1. orthorhombic Ag3Zn3CdSn (No. 25): r²SCAN (remark: doubtful: it includes the strain energy of another functional's geometry) formation energy per atom 0.1 eV atom⁻¹
2. tetragonal MgGeO2 (No. 99): LAK (remark: doubtful: it includes the strain energy of another functional's geometry) formation energy per atom -1.8 eV atom⁻¹
3. In4AlP5 (R3m): PBEsol formation energy per atom -0.3 eV atom⁻¹
4. rhombohedral HfWCN (No. 160): SCAN (remark: doubtful: it includes the strain energy of another functional's geometry) formation energy per atom -0.7 eV atom⁻¹
5. orthorhombic CsCu2Cl3 (No. 63): SevenNet-0+D3(BJ) (machine-learned potential) (remark: doubtful: it relaxed to a cell whose proportions differ from the given one's by over 8%) formation energy per atom -1.1 eV atom⁻¹
6. monoclinic MnCl2 (manganese(II) chloride) (No. 12): optB88-vdW formation energy per atom -1.4 eV atom⁻¹ [lab value: MnCl2 (CdCl2 type, R-3m): formation enthalpy = -115.2 kcal/mol (298 K)]
7. MoWC2 (P3m1): r²SCAN formation energy per atom 0.4 eV atom⁻¹
8. hexagonal ordered PtNiGe0.5Si0.5 (No. 187): LDA (remark: doubtful: it includes the strain energy of another functional's geometry) formation energy per atom -0.4 eV atom⁻¹
9. orthorhombic Ag6AlBi (No. 25): PBE formation energy per atom 0.0 eV atom⁻¹
10. trigonal MoReS4 (No. 164): LDA (remark: doubtful: it includes the strain energy of another functional's geometry) formation energy per atom -0.8 eV atom⁻¹
11. trigonal In2AlP2As (No. 164): PET-MAD-S 1.6 (machine-learned potential) formation energy per atom -0.2 eV atom⁻¹
12. ferroelectric orthorhombic hafnium oxide: AM05 (remark: doubtful: it includes the strain energy of another functional's geometry) formation energy per atom -3.5 eV atom⁻¹ [lab value: HfO2 (phase not stated): formation enthalpy = -1146 kJ/mol]
13. Al2TaSbO8 (P2): PBEsol formation energy per atom -2.6 eV atom⁻¹
14. tetragonal ordered Cs0.5Rb0.5PbCl3 (No. 123): PW91 (remark: doubtful: it includes the strain energy of another functional's geometry) formation energy per atom -1.6 eV atom⁻¹
15. half-Heusler LuPtSb (No. 216): PBE formation energy per atom -1.2 eV atom⁻¹
16. tetragonal Sn5Cd3O8 (No. 99): rVV10 formation energy per atom -1.2 eV atom⁻¹